Calculated properties

famatinite Cu₃SbS₄ in I4̄2m | r2SCAN meta-GGA | lightness (L*): 58 | CIELAB a*: 5 | CIELAB b*: -5 | colour coordinate C* (CIELAB): 7
Bi₃Se₂S₂ in C2/m | r2SCAN+rVV10 | number of 6s electrons per bismuth atom in filled states: 2.0 | occupied Bi 6s band center relative to the Fermi level: -11.45 eV | number of 6p electrons per bismuth atom in filled states: 2.3 | number of 4p electrons per selenium atom in filled states: 4.6 | occupied Se 4p band center relative to the Fermi level: -3.51 eV | number of 3p electrons per sulfur atom in filled states: 4.6
tetracalcium trialuminate in I4̄3m | r2SCAN meta-GGA | ⟨V_Bader⟩(Ca): 14.5 Å^3 | ⟨V_Bader⟩(Al): 3.5 Å^3 | ⟨V_Bader⟩(O): 20.1 Å^3
Cu₂HfS₃ in C2/m | r2SCAN meta-GGA | elastic constant C46: 1.2 GPa
Ti₃Au₂Ga₃ in Immm | r2SCAN meta-GGA | interband ε2 averaged over 800–2500 nm: 41
Cs2Au2Hg in C2/c | r2SCAN meta-GGA | electron band mass: 0.69 m_0
CsMnSe₂ in Immm | r2SCAN+rVV10 | effective mass of electrons along the crystallographic c axis: 1.8 m_0 | conduction-band effective mass along b: 3.4 m_0 | electron effective mass along the a axis: 3.5 m_0
Y₅Sc₄Rh₄ in I4/m | r2SCAN meta-GGA | average Bader charge of Y: 1.33 e | average Bader charge of Sc: 1.16 e | average Bader charge of Rh: -2.82 e